Compound & Space group & System & Method & Result & lab value \\
\hline
PbAl2HfO6 & R32 & - & r2SCAN & lattice parameter along the a axis 5.284 Å; c 12.90 Å; density ρ 8.555 g/cm^3; mean nearest-neighbour (NN) spacing 1.968 Å & - \\
CrFeB8 & P2/m & - & PBEsol & lattice parameter along the a axis 4.575 Å; cell length b 2.923 Å; c 5.345 Å; density ρ 4.514 g/cm^3; mean nearest-neighbour (NN) spacing 1.772 Å; ∠(a, c) of the conventional cell 90.30 degrees & - \\
HfZr2Ti2N5 & R-3m & +1% uniaxial deformation along [0001] & PBEsol & lattice parameter along the a axis 3.110 Å; c 38.58 Å; density ρ 8.120 g/cm^3; mean nearest-neighbour (NN) spacing 2.187 Å; shortest bond length from N to its first coordination sphere 2.141 Å; largest N–ligand distance in the first coordination shell 2.283 Å & - \\
MoRu & P-6m2 & (0001)-plane biaxial strain: +2.4% & PBEsol & lattice parameter along the a axis 2.805 Å; c 4.332 Å; density ρ 11.09 g/cm^3; mean nearest-neighbour (NN) spacing 2.705 Å; shortest bond length from Ru to its first coordination sphere 2.705 Å; largest Ru–ligand distance in the first coordination shell 2.805 Å & - \\
PtSi5C5Sn & P3m1 & - & PBEsol & lattice parameter along the a axis 3.164 Å; c 17.03 Å; density ρ 5.786 g/cm^3; mean nearest-neighbour (NN) spacing 1.932 Å; shortest bond length from C to its first coordination sphere 1.840 Å; largest C–ligand distance in the first coordination shell 2.169 Å & - \\
MnNiP & P-62m & (0001)-plane biaxial strain: +1.5% & LDA & lattice parameter along the a axis 5.809 Å; c 3.319 Å; density ρ 7.428 g/cm^3; mean nearest-neighbour (NN) spacing 2.234 Å; shortest bond length from Mn to its first coordination sphere 2.313 Å; largest Mn–ligand distance in the first coordination shell 2.624 Å & - \\
zinc-blende CdTe & F-43m & -1% uniaxial strain along [111] & PBEsol & lattice parameter along the a axis 6.485 Å; density ρ 5.847 g/cm^3; mean nearest-neighbour (NN) spacing 2.804 Å; shortest bond length from Te to its first coordination sphere 2.804 Å; largest Te–ligand distance in the first coordination shell 2.809 Å; average lateral strain 0.298 % & unstrained CdTe (F-43m): density = 5.84 g/cm³; unstrained CdTe (zincblende, F-43m): a = 6.48 Å (300 K) \\
Zr2O3S & Pmm2 & (001)-plane biaxial strain: -2% & PBE & lattice parameter along the a axis 3.877 Å; cell length b 7.101 Å; c 7.289 Å; density ρ 4.344 g/cm^3; mean nearest-neighbour (NN) spacing 2.088 Å; shortest bond length from S to its first coordination sphere 2.568 Å & - \\
MoVS4 & - & 2D sheet & PBEsol & lattice parameter along the a axis 3.136 Å; cell length b 5.446 Å; mean nearest-neighbour (NN) spacing 2.344 Å; separation of the outermost nuclei along the surface normal 3.054 Å & - \\
Bi7Sb & R3m & +1% uniaxial deformation along [0001] & PBE & lattice parameter along the a axis 9.096 Å; c 12.27 Å; density ρ 8.982 g/cm^3; mean nearest-neighbour (NN) spacing 3.061 Å; shortest bond length from Bi to its first coordination sphere 3.026 Å; largest Bi–ligand distance in the first coordination shell 3.101 Å & - \\
SnGeBi4Te8 & - & 2D sheet, uniaxial strain of +3% in the sheet plane, transverse to the shortest primitive vector & PBE & lattice parameter along the a axis 4.386 Å; cell length b 7.893 Å; mean nearest-neighbour (NN) spacing 3.079 Å; separation of the outermost nuclei along the surface normal 11.08 Å; shortest bond length from Bi to its first coordination sphere 3.068 Å; largest Bi–ligand distance in the first coordination shell 3.375 Å & - \\
kieserite-type MgH2SeO5 & - & - & PBE & lattice parameter along the a axis 6.995 Å; cell length b 8.300 Å; c 7.755 Å; density ρ 3.038 g/cm^3; mean nearest-neighbour (NN) spacing 1.487 Å; ∠(a, c) of the conventional cell 115.9 degrees & - \\